compound & space group & system & method & remark & result \\
\hline
CaRuO3 (calcium ruthenium trioxide) & R-3c, rhombohedral & (11-20)-oriented surface, 11.0 Å film & DFT (PBEsol) & - & mean distance to the closest neighbouring atom 2.005 angstrom; z_max − z_min of the slab's atomic positions 10.18 angstrom; shortest interatomic distance 1.865 angstrom \\
TiNbO4 & Pmma & (100) surface, 7.8 Å film & MACE-MPA-0 (machine-learned potential) & - & surface energy γ 0.45 J m-2 \\
BaSr3S4 & P4/mmm & - & DFT (LDA) & - & calculated largest energy gap near the Fermi level 2.137 eV; calculated highest occupied to lowest unoccupied eigenvalue gap 2.137 eV \\
VNi2Te3 & P21/m, monoclinic & 2D sheet, 1 layer & DFT (r2SCAN) & - & electronic DOS in a window of about ±0.2 eV centered on the Fermi energy 0.546 states/eV per atom \\
AgAu3In4O8 & R-3m & - & DFT (r2SCAN) & - & ΔH_f -1.20 eV per atom \\
wurtz-kesterite Li2CoSnS4 & - & Na-for-Li substitution (Na(Li)) (site 2 of 2), 1 in 8 & hybrid DFT (HSE06) & - & ΔE_sub 0.44 eV \\
La3Pt2Si4 & C2/m, monoclinic & neutral Si self-interstitial (Si(i)), 27-atom cell & DFT (r2SCAN) & - & max. displacement of host atoms 0.851 angstrom \\
HgIrCl6 & C2, monoclinic & - & vdW-DF-cx & doubtful & mean atomic volume 24.7 Å³/atom \\
A15 triniobium aluminide & - & Cd-for-Nb substitution (Cd(Nb)), 1 in 24 & DFT (PBEsol) & - & ΔE_sub 0.32 eV \\
NaAlF4 (sodium tetrafluoroaluminate) & Cmcm, orthorhombic & (110)-oriented surface, 10.6 Å film & hybrid DFT (HSE06) & - & ionization potential (IP) 9.66 eV \\
InGa2Al3As6 & R3 & - & DFT (r2SCAN) & - & cell parameter a 7.016 angstrom; unit cell dimension c 19.99 angstrom \\
CrPt6In & P4/mmm, tetragonal & neutral C interstitial (C(i)), 32-atom cell & DFT (PBEsol) & doubtful & net spin magnetisation per cell 9.882 μ_B \\
CaSc4NiO8 & R3m, rhombohedral & neutral Ni vacancy (V(Ni)), 56-atom cell & DFT (PBEsol) & - & net spin magnetisation per cell 4 μ_B; largest local spin magnetic moment μ_spin 1.519 μ_B \\
Sn2Ge2STe3 & Cm & - & revPBE0 & doubtful & median optical excitation energy 2.538 eV \\
Fe5Pt2PdNi2 & P4mm, tetragonal & - & SOGGA & - & electronic DOS in a window of about ±0.4 eV centered on the Fermi energy 0.831 states/eV per atom; DOS spin polarization near E_F -44.54 %; largest local spin magnetic moment μ_spin 2.805 μ_B \\
ScInSe2(11-20) & R-3m, rhombohedral & 7.7 Å film & DFT (PBEsol) & - & CBM depth below vacuum 3.61 eV \\
PtCu3 & R-3m, rhombohedral & - & DFT (r2SCAN) & - & cell parameter a 2.659 angstrom; unit cell dimension c 49.85 angstrom; volumetric mass density 12.59 g cm⁻³; mean distance to the closest neighbouring atom 2.561 angstrom; shortest interatomic distance 2.504 angstrom \\
KP (potassium monophosphide) & P212121, orthorhombic & (100)-oriented surface, 6.0 Å film & HISS & - & ionization potential (IP) 3.04 eV \\
MnCoPtGa(110) & F-43m, cubic & 4.2 Å film & hybrid DFT (HSE06) & doubtful: it includes the strain energy of another functional's geometry & surface energy γ 1.57 J m-2 \\
ordered AlAs0.6Sb0.4 & Cm, monoclinic & - & HSEsol & - & calculated electronic band gap 1.60 eV \\
Cd4ZnSe5 & R3m & (11-20) surface, 4.2 Å film & hybrid DFT (HSE06) & - & calculated direct band gap 2.848 eV \\
Ge5Si & P21 & (100) surface, 11.8 Å film, hydrogen-capped & BLYP & - & ionization potential (IP) 4.70 eV \\
ordered Mg0.4Cd0.6S0.2Te0.8 & Cm, monoclinic & - & hybrid DFT (HSE06) & - & calculated largest energy gap near the Fermi level 2.014 eV; calculated highest occupied to lowest unoccupied eigenvalue gap 2.014 eV \\
Au7Zn & Fm-3m, cubic & Li-for-Zn substitution (Li(Zn)), 1 in 4 & DFT (PBEsol) & - & electronic DOS in a window of about ±0.4 eV centered on the Fermi energy 0.307 states/eV per atom \\
CoAl2S4 & I41/amd, tetragonal & As-for-S substitution (As(S)), 1 in 16 & DFT (r2SCAN) & not the ground state & cell parameter a 7.049 angstrom; unit cell dimension c 10.05 angstrom; doped-site bond distance d_avg, averaged over the 4 nearest neighbours 2.478 angstrom; relative change in volume per atom 0.790 % \\
ordered Cd0.5Zn0.5Se0.75Te0.25 & Pm, monoclinic & neutral Li interstitial (Li(i)), 32-atom cell, from the pure elements & DFT (PBEsol) & - & E_form -0.09 eV \\
Pb6CdSnS8 & P2/m, monoclinic & neutral S vacancy (V(S)) (next to 1 Cd and 5 Pb), 32-atom cell & DFT (r2SCAN) & - & mean outward relaxation of the nearest neighbours around the defect -0.072 angstrom; max. displacement of host atoms 0.312 angstrom \\
ZrRhAu & I4mm & (110) surface, 12.1 Å film & hybrid DFT (HSE06) & doubtful: it includes the strain energy of another functional's geometry & surface energy γ 1.45 J m-2 \\
NiBiSe & P213, cubic & neutral Se on the Bi site (Se(Bi)), 24-atom cell, from the pure elements & DFT (r2SCAN) & - & E_form 0.24 eV \\
AgIn4SbSe8 & R3m, rhombohedral & neutral Sb on the In site (Sb(In)) (4-fold site), 28-atom cell & N12 & - & electronic DOS in a window of about ±0.4 eV centered on the Fermi energy 0.082 states/eV per atom \\
CoPt2Cu(100) & I4/mmm, tetragonal & 7.6 Å film & DFT (r2SCAN) & - & electronic DOS in a window of about ±0.2 eV centered on the Fermi energy 0.741 states/eV per atom; DOS spin polarization near E_F -38.26 %; largest local spin magnetic moment μ_spin 2.328 μ_B \\
RuRh2NiAl4 & P4mm & (110) surface, 6.3 Å film & r²SCAN+rVV10 & - & electronic DOS in a window of about ±0.2 eV centered on the Fermi energy 0.408 states/eV per atom \\